Computed values

Q: What does DFT-PBE give for normal spinel In2MgO4 (external pressure of 15 GPa)?
A: The theoretical electronic band gap is 2.46 eV.